Calculated properties

We ran harmonic transition-state theory on rev-vdW-DF2 on Si₂H₆* → SiH₃SiH₂* + H* on Rh(111) with 2.5 Me-amd per nm² (1.57 nm² cell, Me-amd: N,N'-dimethylacetamidinate) (remark: this method missed its lab check on clean surfaces' barriers; the saddle has no imaginary mode on a rigid slab; the saddle is mainly another motion than the bond's breaking; further bonds break past the saddle) and found that its log10 of the probability of reaction per impinging gas molecule at 300 °C, provided the layer does not block it is -3.3.
We ran r²SCAN on HSE06 geometries on a N monovacancy paired with the H interstitial in BN (No. 216) (charge +1, spin 1/2, about C3v symmetry, nucleus: B with 4 N at 1.56 Å, 3.12 Å from the atom with the most spin, mean of 3 alike) (remark: in a test radical the isotropic part was over 25% off the all-electron value) and found that its isotropic component of the boron-11 hyperfine interaction is 6.42 MHz and its ¹¹B anisotropic hyperfine constant b (A∥ = a + 2b) is 0.71 MHz.